Simulation summary

At the r2SCAN+U+rVV10 level, Cu₂U₃O₈(CO₃)₂(OH)₂·4H₂O (P1̄) shows an energy above hull of 0.0 meV/atom, a density of 4.85 g/cm³ and a formation energy with spin-orbit coupling of -1.860 eV/atom. In the lab, it shows a density of 4.71 g/cm³ (roubaultite, calculated from unit cell, X-ray).
At the r²SCAN level, Y₂Al₃Ge₂ (C2/m) shows an interband ε2 (3 eV) of 19 and an interband ε2 (5 eV) of 8.4.
According to r²SCAN, CaLaNi₂Si₄ (Amm2) has a shear modulus of 64.9 GPa, a Young's modulus of 162 GPa, a Poisson ratio of 0.25, a density of 4.88 g/cm³, a hydrostatic bulk modulus of 106 GPa and a universal anisotropy index of 0.24.
At the r²SCAN level, Hf3Zr3CuSb2 (P-62m) shows a mean Bader charge (Hf) of 0.90 e, a mean Bader charge (Zr) of 1.04 e, a mean Bader charge (Cu) of -2.09 e and a mean Bader charge (Sb) of -1.86 e.
At the r²SCAN level, SrNiP (P63/mmc) shows an interband ε2 (3 eV) of 4.9 and an interband ε2 (5 eV) of 4.9.
According to r²SCAN, V₃FeRu (C2/m) has a nearest neighbours (V–Fe) of 2.51 Å, a nearest neighbours (V–Ru) of 2.53 Å and a nearest neighbours (V–V) of 2.55 Å.
According to HSE06, Sr₂Mn₂O₅ (Cmmm) has a calculated least direct gap of 2.16 eV.
According to r2SCAN shifted to the HSE06 gap, LiCu₃TiS₄ (P4̄3m) has an onset of direct absorption at 10 per μm of 3.12 eV, a direct absorption at 589 nm of 0.00 per μm and an efficiency of an ideal solar cell 0.5 μm thick by direct absorption of 3.4 %.
At the r²SCAN level, Ta₄Fe₃ (P6/mmm) shows a wavelength (dip in reflectance) of 540 nm and a reflectance (dip in reflectance) of 58 %.
According to r2SCAN+rVV10, BaSrCa₂S₄ (Imma) has an electron mass (along c) of 0.48 m_e, an electron mass (along a) of 0.48 m_e and an electron mass (along b) of 0.49 m_e.
According to r2SCAN+rVV10, K₂HfSe₃ (C2/m) has an electron mass (normal to the bc plane) of 0.96 m_e, an electron mass (along c) of 1.6 m_e and an electron mass (along b) of 1.8 m_e.
At the r²SCAN level, La₂Ag₂In₃ (C2/m) shows a permittivity at 633 nm (ε1) of -5.2 and a permittivity at 633 nm (ε2) of 21.